{"compound": "Na4SnO3", "space_group": "Cc, no. 9", "method": "r²SCAN+rVV10", "G [GPa]": 25, "tensile modulus [GPa]": 63}
{"compound": "Ba5Cr5O14", "space_group": "P-3m1, no. 164", "method": "r²SCAN+U", "G [GPa]": 55, "tensile modulus [GPa]": 141}
{"compound": "LiRuO3", "space_group": "R3c, no. 161", "method": "r2SCAN meta-GGA", "G [GPa]": 99, "tensile modulus [GPa]": 247}
{"compound": "CdZnAlSbTe2", "space_group": "Cm", "method": "r2SCAN meta-GGA", "G [GPa]": 22, "tensile modulus [GPa]": 58}